1. bare monoclinic HfO2(-111), one impact of a neutral 5 eV O atom, incident along the normal, on a line that passes 0.80 Å from O 1.2 Å below the top and 1.59 Å from Hf 1.2 Å below the top, slab at 0 K: r²SCAN molecular dynamics (remark: the total energy wasn't well conserved; one trajectory, not a mean) maximum recoil energy of any O target atom 2.19 eV, maximum recoil energy of any Hf target atom 0.74 eV